PBE run on O4 Rh2 Zn1 (Fd-3m, cubic), neutral Rh_Zn center, relative to the pure elements, supercell of 56 atoms finished: formation energy = 3.27 eV
PBE run on Si5C2Ge3 (C2), neutral Si vacancy (site 1 of 3), 30-atom cell, from the pure elements finished: formation energy = 3.33 eV
LDA run on Ca1 F2 (Fm-3m, cubic), neutral Cu_i center, 24-atom supercell, Ca-rich conditions (remark: doubtful: it includes the strain energy of another functional's geometry) finished: formation energy = 5.15 eV
PET-OMat-S (machine-learned potential) run on In7Te10 (R32), neutral In vacancy (site 3 of 3), 34-atom cell, In-rich finished: formation energy = 1.83 eV
r2SCAN run on cubic K2PtBr6 (Fm-3m), (111) surface, 18.3 Å film finished: electron affinity = 5.05 eV
r2SCAN run on ordered AlP0.75As0.25(010) slab (Cm, monoclinic), film thickness 3.9 Å finished: electron affinity = 3.63 eV
PBE run on Ge1 Si1 W1, slab model of the (100) surface, thickness of about 8 Å, with substitution of the outermost Ge by Pd finished: work function = 4.63 eV
r2SCAN run on Hf2 N6 Nb1 Ta1 Zr2 (Amm2, orthorhombic) finished: mean distance from Ta to its 6 nearest neighbours = 2.265 Å
PBEsol run on marcasite-type RuAs2, Mn_Ru center, 1 of 8 replaced finished: substitution energy = 0.63 eV
LDA run on Pt3 S2 Se4 (Cm, monoclinic) finished: lattice constant a = 11.32 Å, lattice constant b = 3.679 Å, lattice constant c = 7.901 Å, density = 9.745 g/cm³, mean distance to the nearest neighbour = 2.437 Å, β of the conventional cell = 92.09 °
r2SCAN run on Cd1 Mg1 S4 Zn2(010) slab (Cm, monoclinic), film thickness 9.8 Å finished: ionization potential = 6.42 eV
SevenNet-l3i5 (machine-learned potential) run on Mn1 Ni1 Te2(11-20) slab (R-3m, rhombohedral), film thickness 5.7 Å finished: surface energy = 0.62 J/m2
PBE+D3(BJ) run on Bi2 Se1 Te2 (R3m, rhombohedral), freestanding sheet, 1-layer (remark: doubtful) finished: ionization potential = 5.82 eV
PBE run on Cd5S4Se (Imm2), (100) surface, 6.2 Å film (remark: doubtful: it includes the strain energy of another functional's geometry) finished: surface energy = 0.44 J/m2
LDA run on Ge1 O8 Si2 Sn1 (P3, trigonal) (remark: doubtful: it includes the strain energy of another functional's geometry) finished: energy of mixing from GeSiO4 and SnSiO4 in the P321 structure = -4.282 meV/atom
WC run on spinel MgIn2O4 (Fd-3m, cubic), neutral V_Mg center, relative to the pure elements, supercell of 28 atoms (remark: doubtful: it includes the strain energy of another functional's geometry) finished: formation energy = 9.27 eV
PBEsol run on Co1 Fe1 Si4(100) slab (C2/m, monoclinic), film thickness 12.3 Å (remark: doubtful) finished: density of states within about 0.2 eV of the Fermi level = 0.610 states/eV per atom
PBE+D3(BJ) run on Mo2SSe2Te (P3m1), neutral Mo vacancy (next to 3 Se and 3 Te), under +1.6% of biaxial strain in the (0001) plane, 24-atom cell finished: mean outward shift of the defect site's first shell of neighbours = -0.085 Å, largest shift of a host atom = 0.136 Å
SevenNet-l3i5 (machine-learned potential) run on Ba1 O12 Sr3 Zr4 (Pm, monoclinic) finished: formation energy = -3.23 eV/atom
PBE run on Mo1 Ni1 Si1(110) slab (F-43m, cubic), film thickness 7.9 Å finished: mean distance to the nearest neighbour = 2.383 Å, distance between the film's outermost nuclei = 5.951 Å, shortest distance between two atoms = 2.327 Å
PET-OMAD-S (machine-learned potential) run on K4 P12 Si9 Sn3 (Pm, monoclinic) finished: formation energy = -0.23 eV/atom
PBEsol run on Al1 In1 N3 Sc1(11-20) slab (P3m1, trigonal), film thickness 7.8 Å finished: mean distance to the nearest neighbour = 2.062 Å, distance between the film's outermost nuclei = 6.530 Å, shortest distance between two atoms = 1.897 Å
PBE run on Co2 Ni1 Si2 V1(100) slab (Pmn2_1, orthorhombic), film thickness 3.6 Å finished: work function = 4.59 eV
SevenNet-l3i5 (machine-learned potential) run on Mo1 Ta1 Zr1(010) slab (Cmmm, orthorhombic), film thickness 20.8 Å finished: surface energy = 1.33 J/m2
r2SCAN run on Ge1 Ni1 Pd1 Si1(001) slab (P2_1, monoclinic), film thickness 5.6 Å finished: surface energy = 0.91 J/m2
PBE run on TiSiGe (F222), (110) surface, 8.4 Å film (remark: doubtful: it includes the strain energy of another functional's geometry) finished: surface energy = 1.92 J/m2
PBEsol run on N2 Ta1 W1(11-20) slab (P3m1, trigonal), film thickness 7.5 Å (remark: doubtful: it includes the strain energy of another functional's geometry) finished: surface energy = 1.56 J/m2
PBEsol run on Mo3 N4 V1 (P-3m1, trigonal), F_N center (next to 6 Mo), biaxial ε_∥ = -1% on (0001), 6.25% F finished: lattice constant a = 2.787 Å, lattice constant c = 11.27 Å, mean distance from the doped site to its 6 nearest neighbours = 2.302 Å, change in volume per atom = 1.231 %
r2SCAN run on Al2 Cu1 Rh1 (Pmm2, orthorhombic) finished: lattice constant a = 2.978 Å, lattice constant b = 5.951 Å, lattice constant c = 8.854 Å
PBE run on Ag1 Al1 Li2(110) slab (F-43m, cubic), film thickness 4.4 Å finished: density of states within about 0.2 eV of the Fermi level = 0.322 states/eV per atom
SevenNet-0+D3(BJ) (machine-learned potential) run on Al2 H8 Mg1 (P-3m1, trigonal), freestanding sheet, number of layers: 2 finished: cleavage energy = 0.39 J/m2
r2SCAN run on MgCdZnO3 (P21/m) finished: electron effective mass = 0.23 m_e